DFT results

At the r2SCAN level, Na3PS4 in Pmn21 shows a ρ of 1.835 g/cm3, an average distance from each atom to its closest neighbor of 2.296 Å, a lattice constant a of 8.433 Å, a lattice constant b of 7.269 Å, a lattice parameter c of 6.738 Å and an average distance between P and its 4 nearest neighbours of 2.049 Å. Experiment gives Na3PS4 (cubic, I-43m) a density of 2.2 g/cm³ (approximate value).
According to LDA (VWN), Ag5Pb in R32 has a density of states N(E) averaged over approximately EF ± 0.2 eV of 0.271 states/eV per atom.
At the PBEsol+DMFT level, Mn2Ni3Cu in P4/mmm shows a maximum dynamically screened moment of a d shell in the paramagnetic state of 2.842 Bohr magnetons and a maximum short-time (τ = 0) d-shell moment of 3.192 Bohr magnetons.
At the DD-RSH-CAM level, Sr2SH2 in I4/mmm shows a theoretical minimum direct energy gap of 4.322 eV.